MFM capacitor at V = 0 (film: Pca21 Hf₀.₅Zr₀.₅O₂ (001), both electrodes: TiN (111) with Ti termination), 8 cation planes thick, ordered alloy, rock-salt TiN strained to fit the film, abrupt single-domain model, polarization counted from cubic fluorite, with 1/2 H added for each outermost cation at its top interface by spin-polarized r²SCAN+rVV10 on geometries relaxed without spin (remark: not checked against measurements) => energy of the up-polarized state relative to the down-polarized state -0.02 J m⁻²
a shorted capacitor of polar (Pca21) Hf0.5Zr0.5O2 (001) between RuAl(110) electrodes, 8 cation planes thick, ordered alloy, CsCl-type RuAl strained to fit the film, abrupt single-domain model, polarization counted from cubic fluorite, with 1/2 O removed and 1/2 N added for each outermost cation at its top interface by PBEsol with a finer k-mesh on r²SCAN+rVV10 geometries (remark: not checked against measurements) => energy of the up-polarized state relative to the down-polarized state -0.03 J m⁻²